Task: estimate the PBEsol result for the neutral point defect O_i in MgGeN2 (P3m1) (+2% biaxial strain in the (0001) plane of the ordered structure, 36-atom supercell).
Answer: largest host-atom relaxation distance 0.616 Å

Task: estimate the PBE+D3(BJ) result for the neutral point defect Se_i in BiSb3Se3Te3 (Cm) (calculated in a cell of 30 atoms).
Answer: largest host-atom relaxation distance 0.916 Å

Task: estimate the PBEsol result for the neutral point defect Va_O (next to 2 Cu) in Cu5Na3O4 (Cm) (calculated in a cell of 24 atoms).
Answer: largest host-atom relaxation distance 0.216 Å

Q: What does PBE give for a neutral B interstitial in TiNbRu4Al2 (R-3m) (32-atom cell)?
A: The largest host-atom relaxation distance is 0.482 Å.

Q: What does PBE give for the neutral point defect Te_i in MgTe (Cmc21) (32-atom supercell at +1.5% (10-10) epitaxial strain)?
A: The largest host-atom relaxation distance is 1.489 Å.

Q: What does PBEsol give for the neutral point defect N_i in Zr3CN2 (P-3m1) (calculated in a cell of 36 atoms)?
A: The largest host-atom relaxation distance is 0.172 Å.

Q: What does PBE give for the neutral point defect B_i in Ni (I4/mmm) (27-atom supercell at +1.5% (001) epitaxial strain)?
A: The largest host-atom relaxation distance is 0.143 Å.

Task: estimate the PBEsol result for the neutral point defect C_i in YB6 (Pm-3m) (calculated in a cell of 28 atoms).
Answer: largest host-atom relaxation distance 0.518 Å

Task: estimate the PBEsol result for the neutral point defect Cu_i in SiGe (Pmma) (calculated in a cell of 32 atoms).
Answer: largest host-atom relaxation distance 0.077 Å

Task: estimate the PBE result for the neutral point defect H_i in Sn2GeSiO8 (Cmmm) (calculated in a cell of 24 atoms).
Answer: largest host-atom relaxation distance 0.289 Å

Q: What does r2SCAN give for the neutral point defect F_i in AlGa5P3As3 (Pm) (calculated in a cell of 24 atoms)?
A: The largest host-atom relaxation distance is 0.320 Å.

Q: What does PBE give for the neutral point defect O_i in theta-Al2O3 (calculated in a cell of 60 atoms)?
A: The largest host-atom relaxation distance is 0.329 Å.